First-principles data

1. B2 K1 Ni2 (#63): r²SCAN mass per unit volume 3.59 g/cm^3, atomization energy per atom 4.72 eV per atom, DOS at EF 0.255 per eV per atom
2. Cu5In2Al3O10 (C2/m): r²SCAN mass per unit volume 5.79 g/cm^3, energy relative to competing phases 62 meV per atom, atomization energy per atom 5.01 eV per atom